DFT results

compound  case  theory  remark  E(adsorbed products) − E(separated reactants) [eV]  overall energy change of reaction from isolated reactants to isolated products [eV]
amorphous HfO2 with 6.7 OH per nm²  reaction [C6H6N]* + LaCp3 → C5H5* + [C6H6N]La(C5H5)2 (LaCp3 = tris(cyclopentadienyl)lanthanum) at a full inhibitor layer of aniline (bound by aniline + OH* → C6H6N* + H2O; 4.2 per nm²), 1.19 nm² cell  HSE06-D3(BJ)//r2SCAN+rVV10  not checked against measurements; one patch of a glass that a learned potential made  0.39  1.98